NbWCN (Pm, No. 6)
functional: DFT-PBEsol
density of states within about 0.2 eV of the Fermi energy: 0.122 states/eV per atom

YAgAs (P6_3/mmc, No. 194), in the YPdAs lattice
functional: hybrid DFT (HSE06)
density of states within about 0.2 eV of the Fermi energy: 0.506 states/eV per atom

CoNiAg4 (P4/mmm, No. 123), in the CoNiCu4 lattice
functional: hybrid DFT (HSE06)
density of states within about 0.2 eV of the Fermi energy: 0.310 states/eV per atom
spin polarisation of the electronic states near the Fermi level: -41.08 %
largest single-site spin moment (m_max): 2.119 μB

HfTiN (P4/nmm, No. 129)
functional: DFT (r2SCAN)
density of states within about 0.2 eV of the Fermi energy: 0.490 states/eV per atom
unscreened plasma energy averaged over polarisation directions: 4.566 eV
free-carrier plasma energy in the ab plane: 5.421 eV
c-axis Drude plasma frequency: 1.941 eV
ρ_0λ averaged over transport directions: 12.84 10⁻¹⁶ Ω m²
ρλ perpendicular to the c-axis: 9.296 10⁻¹⁶ Ω m²

Mg2TeF2 (I4/mmm, No. 139)
functional: DFT (r2SCAN)
density of states within about 0.2 eV of the Fermi energy: 0.116 states/eV per atom

TiMo3Ga2C2 (P3m1, No. 156)
functional: DFT-PBEsol
density of states within about 0.2 eV of the Fermi energy: 0.447 states/eV per atom
G_Hill: 114.6 GPa
Young's modulus (Voigt–Reuss–Hill average): 287.7 GPa
C11: 326.6 GPa
C12: 96.60 GPa
C13: 151.9 GPa

TiNb6Ga (Amm2)
functional: r2SCAN+SOC
density of states within about 0.2 eV of the Fermi energy: 1.068 states/eV per atom

PdSb2 (Pnnm, No. 58), uniaxial [010] strain of -1.2%
functional: SCAN
density of states within about 0.2 eV of the Fermi energy: 0.346 states/eV per atom
elastic strain energy: 1.500 meV per atom
tension-positive uniaxial stress: -1.841 GPa

NiAs-type AlAs (P6_3/mmc, No. 194), uniaxial [0001] strain of +2%
functional: AM05
density of states within about 0.2 eV of the Fermi energy: 0.230 states/eV per atom
Fermi-surface average of v_F: 6.168 10⁵ m/s
tension-positive uniaxial stress: 2.116 GPa

MoPt3 (I4/mmm, No. 139)
functional: PBEsol+SOC
density of states within about 0.2 eV of the Fermi energy: 0.799 states/eV per atom

VCuAl (P4/nmm, No. 129)
functional: r2SCAN+SOC
density of states within about 0.2 eV of the Fermi energy: 0.461 states/eV per atom

Cu4AgAl5 (P4/mmm, No. 123)
functional: hybrid DFT (HSE06)
density of states within about 0.2 eV of the Fermi energy: 0.254 states/eV per atom